First-principles data

polar orthorhombic (Pca21) ZrO2 with La on 6.25% of the cation sites and Ta on 6.25% of the cation sites, (001) film at 0% biaxial strain, one quasi-random Zr28La2Ta2O64 cell, lowest unconstrained path found for polarization reversal in 32 formula units
functional: r2SCAN+rVV10
remark: not checked against measurements
barrier height for polarization switching: 20.3 meV per formula unit

Hf/C co-substituted wurtzite Al0.67Sc0.33N (8.33% of cation sites Hf, 8.33% of anion sites C), stress-free, one quasi-random Al28Sc16Hf4C4N44 cell, uniform polarization reversal through the layered hexagonal structure
functional: DFT-LDA
remark: not checked against measurements
barrier height for polarization switching: 34.4 meV per formula unit
energy of the switched state relative to the initial state, with the dopant sites unchanged: 13.3 meV per formula unit
Ps along c (ΔP/2): 85.3 μC/cm²

polar orthorhombic (Pca21) HfO2 with Y on 6.25% of the cation sites and compensating vacancies on 1.56% of the O sites, with the dopants filling adjacent cation planes in turn, normal to the polar phase's c axis, stress-free, Hf30Y2O63 cell, lowest unconstrained path found for polarization reversal in 32 formula units
functional: GGA-PBEsol
remark: not checked against measurements
barrier height for polarization switching: 51.8 meV per formula unit

Sc/P co-substituted Pca2₁ HfO2 (Sc on 6.25% of cation sites, P on 6.25% of cation sites), stress-free, one quasi-random Hf28Sc2P2O64 cell, lowest unconstrained path found for polarization reversal in 32 formula units
functional: r2SCAN meta-GGA
remark: not checked against measurements; the path passes a structure below both polar states; its saddle is one of uniform reversal
barrier height for polarization switching: 25.9 meV per formula unit

Ca-Si co-doped wurtzite AlN with 16.7% Ca and 16.7% Si on the cation sites, (0001) film at -2% biaxial strain, one quasi-random Al32Ca8Si8N48 cell, uniform polarization reversal through the layered hexagonal structure
functional: GGA-PBEsol
remark: not checked against measurements
barrier height for polarization switching: 547.1 meV per formula unit
energy of the switched state relative to the initial state, with the dopant sites unchanged: -9.5 meV per formula unit
Ps along c (ΔP/2): 136.1 μC/cm²

polar orthorhombic (Pca21) ZrO2 with Sr on 6.25% of the cation sites and Ta on 12.5% of the cation sites, stress-free, one quasi-random Zr26Ta4Sr2O64 cell, uniform polarization reversal with oxygen crossing the cation planes, through Pbcm
functional: DFT-LDA
remark: not checked against measurements
barrier height for polarization switching: 132.4 meV per formula unit
energy of the switched state relative to the initial state, with the dopant sites unchanged: 0.9 meV per formula unit
Ps along c (ΔP/2): 72.4 μC/cm²

La/W co-substituted Pca2₁ ZrO2 (La on 6.25% of cation sites, W on 3.12% of cation sites), stress-free, one quasi-random Zr29La2WO64 cell, uniform polarization reversal through the tetragonal structure
functional: HSE06 on r2SCAN+rVV10 geometries
remark: not checked against measurements
barrier height for polarization switching: 18.6 meV per formula unit

Mg/W co-substituted Pca2₁ ZrO2 (Mg on 3.12% of cation sites, W on 3.12% of cation sites), stress-free, one quasi-random Zr30MgWO64 cell, uniform polarization reversal through the tetragonal structure
functional: r2SCAN meta-GGA
remark: not checked against measurements
barrier height for polarization switching: 36.0 meV per formula unit
energy of the switched state relative to the initial state, with the dopant sites unchanged: -1.5 meV per formula unit
Ps along c (ΔP/2): 50.2 μC/cm²

Ca/Ta co-substituted Pca2₁ HfO2 (Ca on 3.12% of cation sites, Ta on 6.25% of cation sites), stress-free, one quasi-random Hf29Ta2CaO64 cell, uniform polarization reversal with the polar and spacer layers swapping roles
functional: r2SCAN meta-GGA
remark: not checked against measurements; another path to the same state is lower
barrier height for polarization switching: 55.2 meV per formula unit

Al/H co-substituted polar orthorhombic ZrO2, Al at 3.12% of the cation sublattice and H at 1.56% of the anion sublattice, stress-free, one quasi-random Zr31AlO63H cell, uniform polarization reversal with the polar and spacer layers swapping roles
functional: DFT-LDA
remark: not checked against measurements
barrier height for polarization switching: 38.5 meV per formula unit
energy of the switched state relative to the initial state, with the dopant sites unchanged: 16.0 meV per formula unit
Ps along c (ΔP/2): 53.6 μC/cm²

wurtzite Zn0.67Mg0.33O with Ca on 16.7% of the cation sites, stress-free, one quasi-random Zn24Mg16Ca8O48 cell, uniform polarization reversal through the layered hexagonal structure
functional: DFT-LDA
remark: not checked against measurements; probably an upper bound
barrier height for polarization switching: 23.9 meV per formula unit

Be-Hf co-doped wurtzite AlN with 8.33% Be and 8.33% Hf on the cation sites, stress-free, one quasi-random Al40Be4Hf4N48 cell, lowest unconstrained path found for polarization reversal in 48 formula units
functional: HSE06 on r2SCAN+rVV10 geometries
remark: not checked against measurements
barrier height for polarization switching: 69.4 meV per formula unit